DFT results

formula; symmetry; case; functional; remark; substitution energy [eV]
strontium stannate (SrSnO3); Imma; Rb at the Sr position, substituted fraction x = 1/6; GGA-PBEsol; -; 4.93
Pd3PtSr2; R-3m; Ga at the Pt position, substituted fraction x = 1/4; r²SCAN; -; 0.17
triclinic CuWO4; P-1; Nb substituting for W, 1 in 4; HSE; "not the ground state; doubtful: it includes the strain energy of another functional's geometry"; 0.24
Al2CuAgTe4; I-4; S at the Te position, substituted fraction x = 1/16; HSE; -; -0.54
GaZnRu2Sc4; R-3m; Al at the Zn position, substituted fraction x = 1/4; HSE; doubtful: it includes the strain energy of another functional's geometry; -0.26
Ga2In4AsSb5; P3m1; Sn at the In position (site 2 of 4), substituted fraction x = 1/12; PBEsol+D3(BJ); doubtful: it includes the strain energy of another functional's geometry; 0.40
Rh3Ir3Sc2B4; P2/m; Pt at the Ir position (site 1 of 2), substituted fraction x = 1/6; PET-OMat-S (machine-learned potential); -; 0.30
PtLaGe3; I4mm; Hf at the La position, substituted fraction x = 1/5; HSE; -; 3.56
Ti2NbPd8; P-1; Au substituting for Pd (site 1 of 4), 1 in 24; MACE-MPA-0 (machine-learned potential); -; 0.29
ordered HgS0.75Se0.25; P3m1; Sb at the Se position (site 2 of 2), substituted fraction x = 1/6; r2SCAN+D3(BJ); -; 1.44
Ga2Ca2Sr; I4/mmm; Ta at the Sr position, substituted fraction x = 1/5; PET-MAD-S 1.6 (machine-learned potential); -; 4.48
SnBePAs; Cc; B at the Be position, substituted fraction x = 1/8; vdW-DF-cx; doubtful: it includes the strain energy of another functional's geometry; 1.48